I4/mmm Mn2Au(001) on Fm-3m PtIn2(111) / r2SCAN+rVV10 / work of separation (WoS): 2.49 J m⁻² / shortest interfacial contact distance: 2.63 angstrom / work function difference (film minus the substrate): -0.370 eV
thorium(111) [Fm-3m] on top of titanium carbide (100) [Fm-3m] / r2SCAN+rVV10 / work of separation (WoS): 2.78 J m⁻² / shortest interfacial contact distance: 2.50 angstrom / work function difference (film minus the substrate): -1.04 eV